DFT results

With LC-ωPBE, we obtain for W substituting for Si in ZrSiO4 [I41/amd] (1 in 6) a computed energy separation between the highest filled and lowest empty states of 7.885 eV, a total spin moment per cell of 2 Bohr magnetons and a largest on-site spin moment of 1.443 Bohr magnetons.

With DD-r2SCANH, we obtain for O at the F position (O_F) in SrPdF6 [R-3] (1/24 substitution) a computed energy separation between the highest filled and lowest empty states of 6.461 eV, a total spin moment per cell of 1 Bohr magnetons and a largest on-site spin moment of 0.889 Bohr magnetons.

Calculations on La at the Nb position (La_Nb) in M-yttrium niobate (1/4 substitution) with DD-r2SCANH yield a computed energy separation between the highest filled and lowest empty states of 3.269 eV, a total spin moment per cell of 2 Bohr magnetons and a largest on-site spin moment of 0.513 Bohr magnetons.

Calculations on Ba3NiGe2O8 [P-3m1] with DSH yield a computed energy separation between the highest filled and lowest empty states of 6.715 eV and a largest on-site spin moment of 1.869 Bohr magnetons.

With DD-RSH-CAM, we obtain for N substituting for O (site 1 of 3) in SiO2 [Pnnm] (3.12% N) a computed energy separation between the highest filled and lowest empty states of 7.301 eV, a total spin moment per cell of 1 Bohr magnetons and a largest on-site spin moment of 0.641 Bohr magnetons.

With DFT (PBEsol), we obtain for Pt at the Ge position (Pt_Ge) in stannite Cu2ZnGeTe4 (1/4 substitution) a computed energy separation between the highest filled and lowest empty states of 0.000 eV.

With HSE06 hybrid DFT, we obtain for a neutral Ni interstitial (Ni_i) in α-K3NiO2 (24-atom supercell) a computed energy separation between the highest filled and lowest empty states of 1.682 eV, a total spin moment per cell of 4 Bohr magnetons and a largest on-site spin moment of 0.929 Bohr magnetons.

With r2SCAN meta-GGA, we obtain for a neutral S-on-Se antisite defect (S_Se) (site 1 of 4) in CdHg7S4Se4 [Pm] (32-atom supercell) a computed energy separation between the highest filled and lowest empty states of 0.000 eV.